DFT results

1. CuAu-ordered Ga₂PAs: MACE-MPA-0 (machine-learned potential) C44 51.81 GPa, isotropic Poisson ratio (VRH) 0.269, empirical-model Hv 6.289 GPa, longitudinal sound velocity vl (polycrystalline) 5.357 km s⁻¹, speed of sound (shear waves, polycrystal) 3.013 km s⁻¹, Debye temperature from elastic constants 355.1 K
2. Tl₂ClBr (space group #166): PET-OMat-S (machine-learned potential) C44 11.06 GPa, isotropic Poisson ratio (VRH) 0.328, longitudinal sound velocity vl (polycrystalline) 2.158 km s⁻¹, speed of sound (shear waves, polycrystal) 1.093 km s⁻¹, Debye temperature from elastic constants 109.7 K